{"compound": "tetragonal La5SnTe4", "space_group": "I4/m", "method": "MACE-MPA-0 (machine-learned potential)", "elastic stiffness coefficient c44 [GPa]": 11.67, "ν (Hill average)": 0.298, "speed of sound (longitudinal, polycrystalline) [km/s]": 3.605, "polycrystalline shear wave velocity [km/s]": 1.933, "Debye temperature ΘD from the average sound velocity [K]": 197.5}